Calculated properties

hydroxylated monoclinic ZrO2(001) surface bearing 7.5 bridging OH/nm², after 7.5 OH/nm² were substituted by Br, reaction OH(surface) + HBr(g) → Br(surface) + H2O(g), 1.07 nm² cell by r2SCAN+rVV10 (remark: not checked against measurements) => integral reaction energy at this coverage, averaged from zero coverage 0.09 eV, average reaction energy from 5.6 per nm² to this coverage 0.30 eV
initially clean, siloxane-terminated α-quartz SiO2(0001) surface after adsorption of 2.8 HCl molecules per nm², reaction HCl(g) → HCl(surface, split or whole), 1.44 nm² cell by r2SCAN+rVV10 (remark: not checked against measurements; a rebuilt layer, which a real surface needn't reach) => integral reaction energy at this coverage, averaged from zero coverage -0.76 eV, average reaction energy from 1.4 per nm² to this coverage -0.68 eV
Si(110) with top-site H termination (one H per top Si atom) and 9.6 I per nm² substituted for H, reaction H(surface) + 1/2 I2(g) → I(surface) + 1/2 H2(g), 1.25 nm² cell by r2SCAN+rVV10 (remark: this method missed its lab check on metals; a rebuilt layer, which a real surface needn't reach) => integral reaction energy at this coverage, averaged from zero coverage -0.56 eV
Ge(100)-(2×1), with one H on each dimer atom, after replacing 3.1 H per nm² by Cl, reaction H(surface) + HCl(g) → Cl(surface) + H2(g), 1.28 nm² cell by r2SCAN+rVV10 (remark: this method missed its lab check on metals) => integral reaction energy at this coverage, averaged from zero coverage -0.68 eV, average reaction energy from 1.6 per nm² to this coverage -0.66 eV
restructured amorphous Si3N4 surface with F and NH, F-substituted at 5.2 N per nm² (3 F per N), reaction N(surface) + 3 HF(g) → 3 F(surface) + NH3(g), 1.16 nm² cell by r2SCAN+rVV10 (remark: not checked against measurements; a rebuilt layer, which a real surface needn't reach; its edge-sharing tetrahedra may be unusually reactive; one patch of a glass that a learned potential made) => average reaction energy from 3.4 per nm² to this coverage -3.61 eV